{"formula": "trirutile iron(III) tellurate", "xc": "r²SCAN+U", "maximum atomic magnetic moment μ_max [μ_B]": 4.02, "spontaneous magnetization [T]": 0.00, "lowest energy among non-FM spin configurations, referenced to FM [meV per magnetic atom]": -85, "observed": "ordered moment 4.2 μB (tetragonal, for Fe, neutron diffraction)"}
{"formula": "Bi7CuV8O32", "sg": "P1", "xc": "r2SCAN meta-GGA", "remark": "the magnetic order is undecided", "maximum atomic magnetic moment μ_max [μ_B]": 0.92, "spontaneous magnetization [T]": 0.04, "lowest energy among non-FM spin configurations, referenced to FM [meV per magnetic atom]": 0.0}
{"formula": "BiMn2O6", "sg": "P-31m", "xc": "r2SCAN meta-GGA", "maximum atomic magnetic moment μ_max [μ_B]": 2.38, "spontaneous magnetization [T]": 0.61, "spin polarization ratio at the Fermi energy (absolute value) [%]": 26, "lowest energy among non-FM spin configurations, referenced to FM [meV per magnetic atom]": 5}
{"formula": "cubic manganese hexafluorozirconate", "xc": "r²SCAN+U", "maximum atomic magnetic moment μ_max [μ_B]": 4.28, "spontaneous magnetization [T]": 0.00, "lowest energy among non-FM spin configurations, referenced to FM [meV per magnetic atom]": -1}
{"formula": "Bi8In4Nb3TcO28", "sg": "P1", "xc": "r2SCAN meta-GGA", "remark": "the magnetic order is undecided", "maximum atomic magnetic moment μ_max [μ_B]": 0.94, "spontaneous magnetization [T]": 0.04, "lowest energy among non-FM spin configurations, referenced to FM [meV per magnetic atom]": 0.0}
{"formula": "NiSi31B16P16", "sg": "C2", "xc": "r2SCAN meta-GGA", "maximum atomic magnetic moment μ_max [μ_B]": 0.80, "spontaneous magnetization [T]": 0.00, "lowest energy among non-FM spin configurations, referenced to FM [meV per magnetic atom]": -12}
{"formula": "TcCo2Ga8", "sg": "Cmmm", "xc": "r2SCAN meta-GGA", "remark": "the magnetic order is undecided", "maximum atomic magnetic moment μ_max [μ_B]": 0.24, "spontaneous magnetization [T]": 0.04, "spin polarization ratio at the Fermi energy (absolute value) [%]": 13, "lowest energy among non-FM spin configurations, referenced to FM [meV per magnetic atom]": 1}
{"formula": "CuMgP2O7", "sg": "P-1", "xc": "r²SCAN+U+rVV10", "maximum atomic magnetic moment μ_max [μ_B]": 0.77, "spontaneous magnetization [T]": 0.00, "lowest energy among non-FM spin configurations, referenced to FM [meV per magnetic atom]": -6}
{"formula": "SrV4O9", "sg": "P4/n", "xc": "r²SCAN+U", "remark": "the magnetic order is undecided", "maximum atomic magnetic moment μ_max [μ_B]": 0.70, "spontaneous magnetization [T]": 0.00, "lowest energy among non-FM spin configurations, referenced to FM [meV per magnetic atom]": -3}
{"formula": "Sr16Cu7MnO28", "sg": "P1", "xc": "r²SCAN+U", "remark": "the magnetic order is undecided", "maximum atomic magnetic moment μ_max [μ_B]": 2.59, "spontaneous magnetization [T]": 0.06, "lowest energy among non-FM spin configurations, referenced to FM [meV per magnetic atom]": 0.0}
{"formula": "TlNi2S2", "sg": "I4/mmm", "xc": "r2SCAN meta-GGA", "remark": "the magnetic order is undecided", "maximum atomic magnetic moment μ_max [μ_B]": 1.02, "spontaneous magnetization [T]": 0.00, "spin polarization ratio at the Fermi energy (absolute value) [%]": 0.00, "lowest energy among non-FM spin configurations, referenced to FM [meV per magnetic atom]": -2}
{"formula": "GdPdAl", "sg": "P-62m", "xc": "r2SCAN meta-GGA", "remark": "the magnetic order is undecided", "maximum atomic magnetic moment μ_max [μ_B]": 7.12, "spontaneous magnetization [T]": 1.42, "spin polarization ratio at the Fermi energy (absolute value) [%]": 6, "lowest energy among non-FM spin configurations, referenced to FM [meV per magnetic atom]": 1}
{"formula": "Ba24CrSn7O40", "sg": "I-4", "xc": "r2SCAN meta-GGA", "remark": "the magnetic order is undecided", "maximum atomic magnetic moment μ_max [μ_B]": 1.47, "spontaneous magnetization [T]": 0.02, "lowest energy among non-FM spin configurations, referenced to FM [meV per magnetic atom]": 0.0}
{"formula": "Hf2Mn3Ir", "sg": "R-3m", "xc": "r2SCAN meta-GGA", "remark": "the magnetic order is undecided", "maximum atomic magnetic moment μ_max [μ_B]": 3.09, "spontaneous magnetization [T]": 0.00, "spin polarization ratio at the Fermi energy (absolute value) [%]": 0.00, "lowest energy among non-FM spin configurations, referenced to FM [meV per magnetic atom]": -55}
{"formula": "Ru2FeSi", "sg": "Fm-3m", "xc": "r2SCAN meta-GGA", "maximum atomic magnetic moment μ_max [μ_B]": 3.21, "spontaneous magnetization [T]": 0.94, "spin polarization ratio at the Fermi energy (absolute value) [%]": 80, "lowest energy among non-FM spin configurations, referenced to FM [meV per magnetic atom]": 107, "observed": "ordered moment 3.7 μB (Heusler, L21/B2, for Fe, 4.2 K)"}
{"formula": "ZrIn15As16", "sg": "I-42m", "xc": "r²SCAN+rVV10", "remark": "the magnetic order is undecided", "maximum atomic magnetic moment μ_max [μ_B]": 0.39, "spontaneous magnetization [T]": 0.01, "spin polarization ratio at the Fermi energy (absolute value) [%]": 86, "lowest energy among non-FM spin configurations, referenced to FM [meV per magnetic atom]": 0.0}
{"formula": "MnFeGe", "sg": "P3m1", "xc": "r2SCAN meta-GGA", "remark": "the magnetic order is undecided", "maximum atomic magnetic moment μ_max [μ_B]": 3.54, "spontaneous magnetization [T]": 1.72, "spin polarization ratio at the Fermi energy (absolute value) [%]": 27, "lowest energy among non-FM spin configurations, referenced to FM [meV per magnetic atom]": 3}
{"formula": "HfTaMn", "sg": "Imma", "xc": "r2SCAN meta-GGA", "remark": "the magnetic order is undecided", "maximum atomic magnetic moment μ_max [μ_B]": 2.09, "spontaneous magnetization [T]": 0.15, "spin polarization ratio at the Fermi energy (absolute value) [%]": 12, "lowest energy among non-FM spin configurations, referenced to FM [meV per magnetic atom]": 2}
{"formula": "Cr5Te4Se4", "sg": "C2/m", "xc": "r2SCAN meta-GGA", "maximum atomic magnetic moment μ_max [μ_B]": 3.20, "spontaneous magnetization [T]": 0.56, "spin polarization ratio at the Fermi energy (absolute value) [%]": 57, "lowest energy among non-FM spin configurations, referenced to FM [meV per magnetic atom]": 19}
{"formula": "ScTiSn", "sg": "P4/nmm", "xc": "r2SCAN meta-GGA", "maximum atomic magnetic moment μ_max [μ_B]": 0.81, "spontaneous magnetization [T]": 0.00, "spin polarization ratio at the Fermi energy (absolute value) [%]": 0.00, "lowest energy among non-FM spin configurations, referenced to FM [meV per magnetic atom]": -4}
{"formula": "V6CrGe", "sg": "Pm-3", "xc": "r2SCAN meta-GGA", "maximum atomic magnetic moment μ_max [μ_B]": 1.86, "spontaneous magnetization [T]": 0.01, "spin polarization ratio at the Fermi energy (absolute value) [%]": 21, "lowest energy among non-FM spin configurations, referenced to FM [meV per magnetic atom]": 96}
{"formula": "Er3NiSn2", "sg": "Pnma", "xc": "r²SCAN+rVV10", "remark": "4f moments left out; the magnetic order is undecided", "maximum atomic magnetic moment μ_max [μ_B]": 0.05, "spontaneous magnetization [T]": 0.04, "spin polarization ratio at the Fermi energy (absolute value) [%]": 16}
{"formula": "AgIrF6", "sg": "R-3", "xc": "r2SCAN meta-GGA", "maximum atomic magnetic moment μ_max [μ_B]": 0.80, "spontaneous magnetization [T]": 0.00}
{"formula": "NiSn(BO3)2", "sg": "R-3", "xc": "r²SCAN+U+rVV10", "remark": "the magnetic order is undecided", "maximum atomic magnetic moment μ_max [μ_B]": 1.74, "spontaneous magnetization [T]": 0.25, "lowest energy among non-FM spin configurations, referenced to FM [meV per magnetic atom]": 0.0}
{"formula": "Mg8Mn3O11", "sg": "R-3m", "xc": "r²SCAN+U", "maximum atomic magnetic moment μ_max [μ_B]": 4.24, "spontaneous magnetization [T]": 0.00, "lowest energy among non-FM spin configurations, referenced to FM [meV per magnetic atom]": -48}
{"formula": "Ti3Se4", "sg": "C2/m", "xc": "r2SCAN meta-GGA", "remark": "the magnetic order is undecided", "maximum atomic magnetic moment μ_max [μ_B]": 0.77, "spontaneous magnetization [T]": 0.00, "spin polarization ratio at the Fermi energy (absolute value) [%]": 0.00}
{"formula": "Mg4Mn5Te3O18", "sg": "P-1", "xc": "HSE06 hybrid DFT", "maximum atomic magnetic moment μ_max [μ_B]": 4.19, "spontaneous magnetization [T]": 0.00, "lowest energy among non-FM spin configurations, referenced to FM [meV per magnetic atom]": -13}
{"formula": "Ca3FeAlHf2SiO12", "sg": "I-42d", "xc": "r²SCAN+U", "maximum atomic magnetic moment μ_max [μ_B]": 3.78, "spontaneous magnetization [T]": 0.00, "lowest energy among non-FM spin configurations, referenced to FM [meV per magnetic atom]": -9}
{"formula": "hcp dysprosium", "sg": "P63/mmc", "xc": "r2SCAN meta-GGA", "remark": "4f moments left out; the magnetic order is undecided", "maximum atomic magnetic moment μ_max [μ_B]": 0.35, "spontaneous magnetization [T]": 0.22, "spin polarization ratio at the Fermi energy (absolute value) [%]": 1, "lowest energy among non-FM spin configurations, referenced to FM [meV per magnetic atom]": 0.9, "observed": "ordered moment 9.5 μB (hexagonal, for Dy, neutron diffraction), saturation magnetisation 3.77 T (low-temperature limit)"}
{"formula": "Sc3UN4", "sg": "Cmmm", "xc": "r2SCAN meta-GGA", "maximum atomic magnetic moment μ_max [μ_B]": 1.21, "spontaneous magnetization [T]": 0.00, "spin polarization ratio at the Fermi energy (absolute value) [%]": 0.00, "lowest energy among non-FM spin configurations, referenced to FM [meV per magnetic atom]": -15}
{"formula": "Gd2Al3", "sg": "Fdd2", "xc": "r2SCAN meta-GGA", "maximum atomic magnetic moment μ_max [μ_B]": 7.33, "spontaneous magnetization [T]": 1.60, "spin polarization ratio at the Fermi energy (absolute value) [%]": 8, "lowest energy among non-FM spin configurations, referenced to FM [meV per magnetic atom]": 33}
{"formula": "CaV3O8", "sg": "C2/m", "xc": "HSE06 hybrid DFT", "remark": "the magnetic order is undecided", "maximum atomic magnetic moment μ_max [μ_B]": 0.77, "spontaneous magnetization [T]": 0.07, "lowest energy among non-FM spin configurations, referenced to FM [meV per magnetic atom]": 0.0}